Simulation summary

formula, symmetry, case, functional, remark, result
Ni5GeO4(BO3)2, "P2_1/c, #14", -, r2SCAN+U, -, cell volume per atom 9 Å³/atom
BaGa2MoS6, P1, -, r²SCAN, -, cell volume per atom 25 Å³/atom
Tl6Si2O7, "P-3, #147", -, "HSE06, on r2SCAN's cells", -, volume deformation potential aV of the HSE06 gap 6.12 eV; HSE06 band gap pressure coefficient -278 meV per GPa
LaCo2AlO5, "P1, #1", -, r2SCAN+U, -, ρ_calc 6.37 g/cc; energy relative to the most stable decomposition products 52 meV/atom
SbB2O3(CO3), P63/mmc, -, r2SCAN+rVV10, -, cell volume per atom 13 Å³/atom
Ca3FeRhO6 (12-32) surface, "R-3c, #167", -, r2SCAN+U, -, surface formation energy 1.3 J/m^2
Hf2PtSi2, "P2_1/m, #11", treated as non-magnetic, r²SCAN, -, heat of formation -1.0 eV/atom
Cd3MnFe4Ga4S16, "P1, #1", -, r²SCAN, the magnetic order is undecided, maximum local magnetic moment 4.12 Bohr magnetons; magnetic polarization J 0.09 T; FM stabilisation energy against the most favourable competing order -443 meV per magnetic atom
Y3TiO6, Ia-3, -, r2SCAN+U, the magnetic order is undecided, maximum local magnetic moment 0.73 Bohr magnetons; magnetic polarization J 0.08 T; FM stabilisation energy against the most favourable competing order 0.0 meV per magnetic atom
TbZrVO6, C2/c, -, r²SCAN, 4f levels left out, calculated min. direct gap 2.84 eV
La2Rh3C2, "P1, #1", -, r²SCAN, -, cell volume per atom 17 Å³/atom
C16TeS2, P1, no spin, r2SCAN+rVV10, -, heat of formation 0.0 eV/atom